scandium titanium tin oxide (Sc₂Ti₂Sn₂O) in I4/mmm, no. 139, (100) face, 6.2 Å thick by GGA-PBEsol => E_vac − EF 3.7 eV
Ta2Mo3 in R-3m, (0001) surface, 18.5 Å film by r²SCAN => E_vac − EF 3.8 eV
HfZrNb₂Sn₂ intermetallic in I4mm, no. 107, (100) face, 4.0 Å thick by r2SCAN+SOC => E_vac − EF 4.0 eV
Ba2Pd6CuP in R-3m, (11-20) surface, 13.6 Å film by r²SCAN => E_vac − EF 3.6 eV
hafnium tantalum molybdenum carbide (HfTa₂MoC₄) in C2/m, no. 12, (010) face, 6.3 Å thick by HSE => E_vac − EF 4.0 eV
SrGa5 in P6/mmm, (11-20) surface, 11.4 Å film by r2SCAN+SOC => E_vac − EF 3.4 eV
As1 Mn1 Se1, slab model of the (001) surface, ~8 Å thick, indexed on the ordered crystal's axes, outermost As replaced by Sb by GGA-PBEsol => E_vac − EF 4.8 eV
zirconium copper aluminum silicide (Zr₃CuAl₃Si₂) in P6̄2m, no. 189, (101̄0) face, 11.6 Å thick by TASK => E_vac − EF 3.2 eV
Ti₃Cu₂Al₄ intermetallic in C2/m, no. 12, (001) face, 20.3 Å thick by optB88-vdW => E_vac − EF 4.4 eV
LaNi₂In intermetallic in R3̄m, no. 166, (112̄0) face, 8.8 Å thick by r²SCAN => E_vac − EF 3.7 eV
barium iridium germanide (BaIr₄Ge₆) in I4̄2m, no. 121, (001) face, 4.5 Å thick by HSE12 => E_vac − EF 4.9 eV
AgCuF3 in Pnma, (001) surface, 5.5 Å film by GGA-PBEsol (remark: doubtful) => E_vac − EF 6.2 eV
PdAu4In, (100) film, about 9 Å thick (on the ordered crystal's own axes) by r²SCAN => E_vac − EF 5.0 eV
CoPtNi₂ intermetallic in I4̄m2, no. 119, (100) face, 5.4 Å thick by HISS (remark: doubtful: the cells may be in different spin or electronic states, so their differences needn't come from the stated change) => E_vac − EF 4.5 eV
yttrium copper silicide (YCuSi) in P6̄m2, no. 187, (112̄0) face, 8.1 Å thick by GGA-PBEsol => E_vac − EF 3.8 eV
Ti5In in Amm2, (010) surface, 7.3 Å film by GGA-PBEsol => E_vac − EF 3.5 eV